SrTb2S4 (Pnma) | r2SCAN | square root of the per-axis mean-square displacement (MSD) of Sr at 298 K: 0.102 angstrom | square root of the per-axis mean-square displacement (MSD) of Tb at 298 K: 0.086 angstrom | square root of the per-axis mean-square displacement (MSD) of S at 298 K: 0.093 angstrom
Bi2TbO4Br (P4/mmm) | r2SCAN | square root of the per-axis mean-square displacement (MSD) of Tb at 298 K: 0.076 angstrom | square root of the per-axis mean-square displacement (MSD) of Bi at 298 K: 0.075 angstrom | square root of the per-axis mean-square displacement (MSD) of O at 298 K: 0.084 angstrom | square root of the per-axis mean-square displacement (MSD) of Br at 298 K: 0.122 angstrom
Ca3Se2S (Immm) | r2SCAN+rVV10 | square root of the per-axis mean-square displacement (MSD) of Ca at 298 K: 0.093 angstrom | square root of the per-axis mean-square displacement (MSD) of Se at 298 K: 0.087 angstrom | square root of the per-axis mean-square displacement (MSD) of S at 298 K: 0.090 angstrom
Ta2Te3 (C2/m) | r2SCAN+rVV10 | square root of the per-axis mean-square displacement (MSD) of Ta at 298 K: 0.083 angstrom | square root of the per-axis mean-square displacement (MSD) of Te at 298 K: 0.089 angstrom